First-principles data

## surface reaction NH3* + I* ⟶ NH2* + HI* on the Ru(0001) slab
harmonic transition-state theory on optB88-vdW//rev-vdW-DF2 results
remark: the same calculation in rev-vdW-DF2 missed its lab check on barriers; only an estimate, as no saddle converged
log₁₀(k_1/s⁻¹), forward step, per site with θ = 1 for each adsorbed reactant, T = 200 °C: -9.5
log₁₀(k_1/s⁻¹), forward step, per site with θ = 1 for each adsorbed reactant, T = 300 °C: -5.8
log₁₀(k_1/s⁻¹), forward step, per site with θ = 1 for each adsorbed reactant, T = 400 °C: -3.2
log10 of the site-normalized backward rate constant in s⁻¹ at unit coverages, 300 °C: 12.1

## B2 ScIr, relaxed using the r2SCAN functional
r²SCAN results
ballistic conductance per unit area across the (001) plane: 0.236 ×10¹⁵ S/m²
ballistic conductance per unit area across the (110) plane: 0.256 ×10¹⁵ S/m²
ballistic conductance per unit area across the (111) plane: 0.260 ×10¹⁵ S/m²